Q: What does rev-vdW-DF2 give for a cluster of 3 zinc atoms on a bare (10-10)-oriented wurtzite ZnO substrate (most favorable adsorption geometry found, cluster unreacted with the surface) (remark: the same calculation in r2SCAN+rVV10 missed its lab check; a cluster changed between flat and heaped in this method; the flat form isn't level)?
A: The binding energy per atom against isolated adatoms (positive if bound) is -0.07 eV, the energy per atom relative to the bulk metal is 0.39 eV and the binding energy per atom against free atoms (positive if bound) is 0.72 eV.